DFT results

With DFT-r2SCAN, we obtain for H_i migration in TaB2 (P6/mmm, hexagonal) ((001) in-plane diffusion, highest-lying saddle configuration, hydrogen neighboured by 2 B) (remark: the real crystal is probably full of vacancies, unlike this ideal one) a vibrational energy ħω of H in the fixed host (lower of two modes across the path) of 177 meV and a vibrational energy ħω of H in the fixed host (higher of two modes across the path) of 235 meV.
With DFT-r2SCAN, we obtain for H at a vacancy trap on the Si sublattice of Ni3Si (Pm-3m, cubic) (hydrogen with 3 Ni in its first coordination shell) a vibrational energy ħω of H in the fixed host (lowest of three modes) of 132 meV, a vibrational energy ħω of H in the fixed host (middle of three modes) of 132 meV and a vibrational energy ħω of H in the fixed host (highest of three modes) of 132 meV.
Calculations on H at a vacancy trap on the Al sublattice of PtAl2 (Fm-3m, cubic) (1 Pt and 1 Al around the hydrogen atom) with DFT-r2SCAN yield a vibrational energy ħω of H in the fixed host (lowest of three modes) of 48 meV, a vibrational energy ħω of H in the fixed host (middle of three modes) of 104 meV and a vibrational energy ħω of H in the fixed host (highest of three modes) of 154 meV.
Calculations on H_i migration in W2C (P-31m, trigonal) (H adjacent to 3 W and 1 C at the highest saddle for diffusion parallel to the (001) plane) with DFT-r2SCAN yield a vibrational energy ħω of H in the fixed host (lower of two modes across the path) of 158 meV and a vibrational energy ħω of H in the fixed host (higher of two modes across the path) of 239 meV.
Calculations on H trapped at a vacancy of V in VSi2 (P6222) (H next to 1 V and 2 Si) with DFT-r2SCAN yield a vibrational energy ħω of H in the fixed host (lowest of three modes) of 89 meV, a vibrational energy ħω of H in the fixed host (middle of three modes) of 109 meV and a vibrational energy ħω of H in the fixed host (highest of three modes) of 182 meV.
With DFT-r2SCAN, we obtain for interstitial H in NiSi (Pnma) (another low site, H next to 2 Ni and 2 Si, 1.58 Å from the nearest ideal Ni site) a vibrational energy ħω of H in the fixed host (lowest of three modes) of 118 meV, a vibrational energy ħω of H in the fixed host (middle of three modes) of 144 meV and a vibrational energy ħω of H in the fixed host (highest of three modes) of 165 meV.
Calculations on interstitial H in Ta2C (P-3m1) (most stable site, H next to 4 Ta) with DFT-r2SCAN yield a vibrational energy ħω of H in the fixed host (lowest of three modes) of 158 meV, a vibrational energy ħω of H in the fixed host (middle of three modes) of 158 meV and a vibrational energy ħω of H in the fixed host (highest of three modes) of 206 meV.
With DFT-r2SCAN, we obtain for interstitial H in Zr (P63/mmc) (another low site, H next to 6 Zr, 2.27 Å from the nearest ideal Zr site) a vibrational energy ħω of H in the fixed host (lowest of three modes) of 96 meV, a vibrational energy ħω of H in the fixed host (middle of three modes) of 96 meV and a vibrational energy ħω of H in the fixed host (highest of three modes) of 107 meV.
Calculations on H at a vacancy trap on the C sublattice of V2AlC (P6_3/mmc, hexagonal) (hydrogen with 6 V in its first coordination shell) with DFT-r2SCAN yield a vibrational energy ħω of H in the fixed host (lowest of three modes) of 103 meV, a vibrational energy ħω of H in the fixed host (middle of three modes) of 120 meV and a vibrational energy ħω of H in the fixed host (highest of three modes) of 120 meV.
With DFT-r2SCAN, we obtain for H at a vacancy trap on the C sublattice of Mo2C (Pbcn, orthorhombic) (hydrogen with 6 Mo in its first coordination shell) a vibrational energy ħω of H in the fixed host (lowest of three modes) of 96 meV, a vibrational energy ħω of H in the fixed host (middle of three modes) of 114 meV and a vibrational energy ħω of H in the fixed host (highest of three modes) of 119 meV.
With DFT-r2SCAN, we obtain for H trapped at a vacancy of Rh in RhAl (Pm-3m) (H next to 1 Rh and 4 Al) a vibrational energy ħω of H in the fixed host (lowest of three modes) of 89 meV, a vibrational energy ħω of H in the fixed host (middle of three modes) of 89 meV and a vibrational energy ħω of H in the fixed host (highest of three modes) of 215 meV.
Calculations on H_i migration in TiAlN2 (I4_1/amd, tetragonal) (at the top of the highest barrier on the 3D diffusion pathway, 1 N and 1 Ti neighboring H) with DFT-r2SCAN yield a vibrational energy ħω of H in the fixed host (lower of two modes across the path) of 161 meV and a vibrational energy ħω of H in the fixed host (higher of two modes across the path) of 203 meV.
With DFT-r2SCAN, we obtain for the point defect H_i in Mo3Al (Pm-3n, cubic) (alternative low-energy site, H coordinated by 4 Mo, 1.75 Å from the nearest ideal Mo position) a vibrational energy ħω of H in the fixed host (lowest of three modes) of 146 meV, a vibrational energy ħω of H in the fixed host (middle of three modes) of 146 meV and a vibrational energy ħω of H in the fixed host (highest of three modes) of 225 meV.
Calculations on H migration by the interstitial mechanism in TaN (P-62m) (at the highest saddle for diffusion in three dimensions, H next to 1 N, host N displaced off the lattice sites) with DFT-r2SCAN yield a vibrational energy ħω of H in the fixed host (lower of two modes across the path) of 237 meV and a vibrational energy ħω of H in the fixed host (higher of two modes across the path) of 343 meV.
Calculations on the point defect H_i in Ti2AlC (P6_3/mmc, hexagonal) (energetically preferred site, H with 1 Al and 3 Ti neighbors) with DFT-r2SCAN yield a vibrational energy ħω of H in the fixed host (lowest of three modes) of 148 meV, a vibrational energy ħω of H in the fixed host (middle of three modes) of 148 meV and a vibrational energy ħω of H in the fixed host (highest of three modes) of 182 meV.
With DFT-r2SCAN, we obtain for H at a vacancy trap on the Ti sublattice of TiSi (Pnma, orthorhombic) (3 Ti and 4 Si around the hydrogen atom) a vibrational energy ħω of H in the fixed host (lowest of three modes) of 88 meV, a vibrational energy ħω of H in the fixed host (middle of three modes) of 92 meV and a vibrational energy ħω of H in the fixed host (highest of three modes) of 123 meV.
Calculations on H trapped at a vacancy in Re (P63/mmc) (H next to 3 Re) with DFT-r2SCAN yield a vibrational energy ħω of H in the fixed host (lowest of three modes) of 124 meV, a vibrational energy ħω of H in the fixed host (middle of three modes) of 124 meV and a vibrational energy ħω of H in the fixed host (highest of three modes) of 148 meV.
With DFT-r2SCAN, we obtain for the point defect H_i in Al (Fm-3m, cubic) (alternative low-energy site, H coordinated by 6 Al, 1.99 Å from the nearest ideal Al position) a vibrational energy ħω of H in the fixed host (lowest of three modes) of 69 meV, a vibrational energy ħω of H in the fixed host (middle of three modes) of 69 meV and a vibrational energy ħω of H in the fixed host (highest of three modes) of 69 meV.
With DFT-r2SCAN, we obtain for H migration by the interstitial mechanism in Ti2AlN (P63/mmc) (at the highest saddle for diffusion within the (001) plane, H next to 1 Al and 2 Ti) a vibrational energy ħω of H in the fixed host (lower of two modes across the path) of 203 meV and a vibrational energy ħω of H in the fixed host (higher of two modes across the path) of 215 meV.
With DFT-r2SCAN, we obtain for H_i migration in TiB2 (P6/mmm, hexagonal) (at the highest-energy saddle point for 3D diffusion, H coordinated by 2 B) a vibrational energy ħω of H in the fixed host (lower of two modes across the path) of 254 meV and a vibrational energy ħω of H in the fixed host (higher of two modes across the path) of 273 meV.
With DFT-r2SCAN, we obtain for H_i migration in Ta2AlC (P6_3/mmc, hexagonal) (at the highest-energy saddle point for 3D diffusion, H coordinated by 1 C) a vibrational energy ħω of H in the fixed host (lower of two modes across the path) of 258 meV and a vibrational energy ħω of H in the fixed host (higher of two modes across the path) of 268 meV.
Calculations on the point defect H_i in W (Im-3m, cubic) (lowest-energy site, H coordinated by 4 W) with DFT-r2SCAN yield a vibrational energy ħω of H in the fixed host (lowest of three modes) of 145 meV, a vibrational energy ħω of H in the fixed host (middle of three modes) of 192 meV and a vibrational energy ħω of H in the fixed host (highest of three modes) of 192 meV.
With DFT-r2SCAN, we obtain for the point defect H_i in Mo3Si (Pm-3n, cubic) (other low-energy H position, 1 Si + 3 Mo coordination, distance to nearest ideal Si site 1.63 Å) a vibrational energy ħω of H in the fixed host (lowest of three modes) of 134 meV, a vibrational energy ħω of H in the fixed host (middle of three modes) of 150 meV and a vibrational energy ħω of H in the fixed host (highest of three modes) of 206 meV.